First-principles data

compound  space group  functional  energy of formation [eV/atom]
CaSnN2  P63/mmc, no. 194  HSE06 hybrid DFT  -0.39